| Compound | Space group | Method | Result |
|---|---|---|---|
| NpNiSr₂S₅ | Cmc2₁, no. 36 | HSE06 hybrid DFT | calculated band-gap energy 1.92 eV |
| Hf₄ScP₅ | R3̄m, no. 166 | r2SCAN meta-GGA | ε_1 at 633 nm 0.32; optical dielectric constant (imaginary part, 633 nm) 8.0 |
| CuZnSnO4 | Imma | r2SCAN meta-GGA | m_e* 1.00 m₀ |
| FeCo8 | I4/mmm | r2SCAN meta-GGA | ε_1 at 633 nm -9.3; optical dielectric constant (imaginary part, 633 nm) 23 |